[r2SCAN] Cl₃H₂Tl in #15: effective mass of holes at an angle of 7° to [10−1] = 0.81 m₀, b-axis hole effective mass = 1.6 m₀, effective mass of holes at an angle of 20° to [101] = 2.0 m₀